Calculated properties

| Formula | Space group | Case | Theory | Remark | Result |
|---|---|---|---|---|---|
| Mg-Y-Au compound MgY2Au | P4/mmm | (110) slab, 5.2 Å film | DFT (PBEsol) | - | surface energy γ 1.11 J/m^2 |
| T′-La2CuO4 | - | - | N12 | - | electronic density of states near the Fermi level (within about 0.4 eV) 0.276 states/eV per atom |
| Co4Ga3Ge | P4/mmm | Ni substituting for Co (8-fold site), 1 in 16 | r2SCAN meta-GGA | - | electronic density of states near the Fermi level (within about 0.4 eV) 0.404 states/eV per atom; total spin magnetic moment of the cell 9.909 Bohr magnetons; maximum site-projected spin moment 0.858 Bohr magnetons |
| sodium niobium vanadium sulfide (Na2NbVS4) | P-6m2 | point defect Hf_V, 1 in 4 | TASK | - | total spin magnetic moment of the cell 7 Bohr magnetons; maximum site-projected spin moment 2.262 Bohr magnetons |
| HfTi2N4 | Cmcm | neutral He interstitial, 42-atom cell | r2SCAN meta-GGA | - | electronic density of states near the Fermi level (within about 0.4 eV) 0.072 states/eV per atom |
| phi-Mn3Al10 | - | point defect Zn_Mn, 1 in 6 | r2SCAN meta-GGA | - | electronic density of states near the Fermi level (within about 0.4 eV) 0.372 states/eV per atom; spin polarisation near the Fermi level -11.06 %; maximum site-projected spin moment 2.210 Bohr magnetons |
| Ca-Mg-Pd compound Ca2MgPd2 | Immm | (100) slab, 8.6 Å film | vdW-DF-cx | - | electronic density of states near the Fermi level (within about 0.2 eV) 0.495 states/eV per atom |
| Ca-In-Ga compound CaIn6Ga | P4/mmm | point defect V_In[0] (site 1 of 2), 32-atom cell, from the pure elements | SG4 | doubtful: it includes the strain energy of another functional's geometry | ΔEf 0.99 eV |